Simulation summary

We ran LAK on r2SCAN geometries on GaP (F-43m) with S on 3.12% of the P sites (7.7×10²⁰ cm⁻³) (periodic array of neutral dopants, at the undoped r2SCAN lattice, no spin-orbit coupling) (remark: not checked against measurements; the sampled k-points may miss some valleys) and found that its ε_F − ε_c for the undoped host with a jellium background at matched electron concentration is 0.211 eV.
We ran DFT (r2SCAN) on substitutionally Ga-doped MgZnO2 (Pmc21, 6.25% of Zn sites, 1.3×10²¹ cm⁻³) (ordered alloy, periodic array of neutral dopants, at the undoped r2SCAN lattice, no spin-orbit coupling) (remark: not checked against measurements) and found that its ε_F − ε_c for the undoped host with a jellium background at matched electron concentration is 1.101 eV.
We ran HSE06 on r2SCAN geometries on Zn2SnO4 (P4122):W_Zn 6.25%, 1.5×10²¹ cm⁻³ (periodic array of neutral dopants, site beside 6 O, at the undoped r2SCAN lattice, site symmetry 2, no spin-orbit coupling) (remark: not checked against measurements) and found that its ε_F − ε_c for the undoped host with a jellium background at matched electron concentration is 1.439 eV.
We ran DFT (r2SCAN) on anatase TiO2:Cl (I41/amd) with Cl_O on 0.781% of O sites, 4.6×10²⁰ cm⁻³ (periodic array of neutral dopants, at the undoped r2SCAN lattice, site symmetry m, no spin-orbit coupling) (remark: not checked against measurements; another form is close in energy, and other methods may prefer it) and found that its ε_F − ε_c for the undoped host with a jellium background at matched electron concentration is 0.212 eV.
We ran DFT (r2SCAN) on rutile GeO2 (P42/mnm) with Sb on 2.08% of the Ge sites (7.5×10²⁰ cm⁻³) (periodic array of neutral dopants, at the undoped r2SCAN lattice, no spin-orbit coupling) (remark: not checked against measurements) and found that its ε_F − ε_c for rigid undoped-host bands at matched electron concentration is 0.896 eV and its rigid-band DOS at E_F of the host at the same n-type carrier concentration is 1.5e+21 per eV per cm³.
When Sb-doped cubic SrTiO3 (Pm-3m) with 6.25% of the Ti sites substituted (1.0×10²¹ cm⁻³) (periodic array of neutral dopants, at the undoped r2SCAN lattice, no spin-orbit coupling) is calculated with DFT (r2SCAN) (remark: not checked against measurements; forms that distort the whole host were lower), the ε_F − ε_c for the undoped host with a jellium background at matched electron concentration is 0.153 eV.
We ran DFT (r2SCAN) on scandium-doped R3m InGaZnO4 with a dopant concentration of 1.4×10²¹ cm⁻³ (11.1% of the zinc sites) (crystal with Ga and Zn in separate layers, periodic array of neutral dopants, at the undoped r2SCAN lattice, no spin-orbit coupling) (remark: not checked against measurements) and found that its ε_F − ε_c for rigid undoped-host bands at matched electron concentration is 1.338 eV and its rigid-band DOS at E_F of the host at the same n-type carrier concentration is 2.1e+21 per eV per cm³.
When InGaZnO4 (R3m) with Te on 11.1% of the In sites (1.4×10²¹ cm⁻³) (crystal with Ga and Zn in separate layers, periodic array of neutral dopants, at the undoped r2SCAN lattice, site symmetry m, no spin-orbit coupling) is calculated with LAK on r2SCAN geometries (remark: not checked against measurements; another form is close in energy, and other methods may prefer it), the ε_F − ε_c for rigid undoped-host bands at matched electron concentration is 1.309 eV and the rigid-band DOS at E_F of the host at the same n-type carrier concentration is 2.1e+21 per eV per cm³.